Calculated properties

According to BEEF-vdW on rescaled rev-vdW-DF2 geometries, Rh in place of one Cu atom in the top plane of the Cu(110) surface (remark: the same calculation in rev-vdW-DF2 missed its lab check on pure metals) has a formation energy of substitutional Rh on the Cu site (referenced to the elemental solids) of 0.53 eV and an E_seg (vs. equivalent site 3.7 Å deep, negative when this site is preferred) of 0.65 eV.
According to r²SCAN+rVV10//rev-vdW-DF2, the reaction Ir(MeCp)(cod)* → Ir(MeCp)* + cod* on Ir(211) (cod: 1,5-cyclooctadiene) (remark: the same calculation in rev-vdW-DF2 missed its lab check; an adsorbate's ring lies on the surface, and has nearly left its metal; DFT didn't follow the whole path; an earlier saddle may be higher) has a reaction barrier measured from the adsorbed reactant of 0.72 eV.
According to ωB97M-V/SMD//B3LYP-D4, the first transition state in the aqueous cleavage of the Ge-O bond of Ge(OH)3-OSiH3 (a cluster model of SiGe's oxide) by F⁻ (2 further explicit waters, etchant at 1 mol/L, associative path; at this point: Ge-F forms) has a Wiberg bond index of the Ge–O bond to the leaving group of 0.68, a charge of the central Ge in Knizia's intrinsic atomic orbital scheme of 1.75 e, a net atomic charge of the leaving O from IAO population analysis of -1.00 e and a forming-bond Ge–F Wiberg index of 0.14.
At the DFT (PBEsol) level, 3-atom Mg cluster on the Pt(111) surface (lowest form found, unreacted with the surface) (remark: the same calculation in r2SCAN+rVV10 missed its lab check) shows an Eb/n relative to isolated adatoms (positive = attractive) of -0.16 eV, an energy to remove one atom from the cluster as an isolated adatom of -0.23 eV, an energy per metal atom referenced to the bulk phase of the metal of -1.38 eV and an average energy per atom needed to remove all atoms of the cluster from the surface to vacuum as free atoms of 3.09 eV.
According to DFT (r2SCAN), a periodically ordered alloy containing 1 B_In per 8 In lattice sites in indium phosphide (InP) [F-43m, No. 216] (neutral In7BP8 cell of symmetry F-43m, in shear on (111) along [11-2], other stresses relaxed) has a shear stress based on instantaneous area at a shear strain γ of 21% of 3.92 GPa, a shear stress based on instantaneous area at a shear strain γ of 24.5% of 4.18 GPa, a shear stress based on instantaneous area at a shear strain γ of 28% of 4.36 GPa and a shear stress based on instantaneous area at a shear strain γ of 29.8% of 4.39 GPa.
At the DD-PBE0 on HSE06 geometries level, a substitutional Au impurity next to vanadium at an interstitial site in diamond cubic silicon (charge +1, spin 1/2, about C2v symmetry, nucleus: Au with 4 Si at 2.40 to 2.46 Å and 1 V at 2.75 Å, part of the defect, 2.75 Å from the atom with the most spin) (remark: the ground state is unsure; may be spin-contaminated) shows a net unpaired spin inside the atomic Voronoi polyhedron of -0.218 electrons.
According to r²SCAN ΔSCF, a Ga_Al-Si_Al pair in w-aluminum nitride (charge +1, atom: Si with 4 N at 1.77 to 1.78 Å, part of the defect) (remark: such values missed their lab check; the frozen core may make Si's shifts 10 to 20% too large) has a ΔEB(Si 2p) relative to Si_Al (q = +1) of -0.05 eV, an initial-state Si 2p binding-energy shift with respect to the Si_Al defect with charge +1 of -0.05 eV and a core-hole screening contribution to the Si 2p binding-energy shift with respect to substitutional Si_Al with charge +1 of 0.00 eV.
At the optB86b-vdW on r²SCAN geometries level, Ga on O's site in IrO2 [P42/mnm] (remark: not checked against measurements) shows a solution energy of Ga relative to bulk Ga and O2 of 4.41 eV.
According to LC-ωPBE-D3(BJ)/SMD//B3LYP-D4 with no outer waters, the aqueous conversion of [Sb(H3SiO4)2(OH)(H2O)] (seesaw, singlet, ligand bound by 2 O, protonated at O ×6) to [Sb(H3SiO4)2(OH)] (trigonal pyramidal, singlet, ligand bound by 2 O, protonated at O ×6) (balanced by liquid water; ligand, in any protonation state: silicate) (remark: not checked against measurements) has a ΔG⦵ at 25 °C of -5.5 kJ/mol.
At the G0W0@ωB97X-D3(BJ)//ωB97X-D3(BJ) level, gaseous BMeF2 (name: difluoro(methyl)borane) shows a negative of the energy of occupied level 7 relative to vacuum, counted from the highest, degenerate levels grouped of 18.7 eV and a negative of the energy of occupied level 8 relative to vacuum, counted from the highest, degenerate levels grouped of 20.0 eV.
At the r²SCAN+rVV10 level, a slab model of the tetragonal Hf0.5Zr0.5O2 (100) surface (P42/nmc, free-standing, 8 cation layers) (indexed on a 3.6 × 3.6 × 5.2 Å cell, Hf and Zr in alternate planes, at -3% biaxial strain, bare) (remark: not checked against measurements; the film left that phase as it relaxed, and what it became depends on the search) shows an effective coordination number (ECoN) of cation layer 1, counted from the surface (average of the two surfaces) of 5.0, an effective coordination number (ECoN) of cation layer 2, counted from the surface (average of the two surfaces) of 6.6, an effective coordination number (ECoN) of cation layer 3, counted from the surface (average of the two surfaces) of 6.5 and an effective coordination number (ECoN) of cation layer 4, counted from the surface (average of the two surfaces) of 6.6.
At the r²SCAN+rVV10 level, a w-Al0.67Sc0.33N(0001) capacitor (Pt(111) electrodes, shorted, V = 0) (8 cation planes thick, ordered alloy with zigzag chains of the rarer cation, fcc Pt strained to fit the film, abrupt single-domain model, with Ga in place of all the outermost cations at its top interface, polarized toward the top interface, at the interface that the polarization points away from) (remark: not checked against measurements) shows an areal density of contacts between nitrogen in the film and platinum in the electrode of 10.9 per nm², a minimum d(N–Pt) across the interface (film N, electrode Pt) of 2.09 Å, a mean contact distance between the film's nitrogen and the electrode's platinum atoms of 2.12 Å, an areal density of contacts between scandium in the film and platinum in the electrode of 14.5 per nm², a minimum d(Sc–Pt) across the interface (film Sc, electrode Pt) of 2.67 Å and a mean contact distance between the film's scandium and the electrode's platinum atoms of 3.32 Å.
At the RPBE on rescaled r²SCAN geometries level, an added bromine atom in amorphous TaN (mean over cells, without zero-point energy) (remark: not checked against measurements; a saddle's energy may be too low, if the glass itself settled; a site's energy may be too low, if the glass itself settled; a most stable site has a host atom moved to another place, and a lower one may have been missed; a cell of the glass isn't fully settled; the settled glass's own saddles weren't calculated, which makes the barrier unsure; for H in metallic glasses such barriers are mostly above the measured ones; a learned potential made the glass) shows an activation energy of the diffusion coefficient of 4.91 eV.
At the harmonic transition-state theory on rev-vdW-DF2 level, the reaction Ni(EtCp)2* → Ni(EtCp)* + (EtCp)* on Al/Ni-terminated NiAl(110) precovered with 4.9 C2H5 per nm² (1.64 nm² cell) (remark: this method missed its lab check on clean surfaces' barriers; only an estimate, as no saddle converged; may be too fast, as any rise to the separated fragments isn't counted) shows a log₁₀ of the forward rate constant kf (s⁻¹) at 200 °C of -6.1, a log₁₀ of the forward rate constant kf (s⁻¹) at 300 °C of -2.9, a log₁₀ of the forward rate constant kf (s⁻¹) at 400 °C of -0.7 and a log10(reaction probability per collision from the gas) at 300 °C, site blocking by the layer ignored of -15.2.
At the HSE06-D3(BJ)//r²SCAN+rVV10 level, the etch step *GaBr2 + HBr(g) → *GaBr2-Br + H (on 1 O) (HBr splitting its H-Br bond; once the site has reacted with 2 HBr) on uncovered (010) surface of beta-phase Ga2O3 (1.37 nm² cell) (remark: not checked against measurements; other bonds change too; the surface is metastable, as it has a lower form) shows a reaction energy from separated reactants to product of -1.91 eV.
According to r²SCAN+rVV10 + harmonic transition-state theory on rescaled r²SCAN geometries and vibrations, interstitial Br (Br_i) diffusion in iridium monosilicide (IrSi) [Pnma, No. 62] (at rest Br takes a site of Si and pushes that atom out, in the fastest direction, along [010]) (remark: not checked against measurements; the lowest interstitial has a host atom off its site, which may take a high barrier to reach; the small cell strains the interstitial, raising its energy; the small cell strains the saddle, raising its energy; most of the impurity would be trapped at vacancies, so a measured diffusivity would be lower) has a log10 diffusivity (m²/s, T = 100 °C) of -27.9, a log10 diffusivity (m²/s, T = 400 °C) of -18.7, a log10 diffusivity (m²/s, T = 800 °C) of -14.5, an apparent activation energy of the diffusion coefficient at 400 °C of 1.53 eV and a log10 of the diffusion pre-exponential factor D0 (m²/s) at 400 °C of -7.3.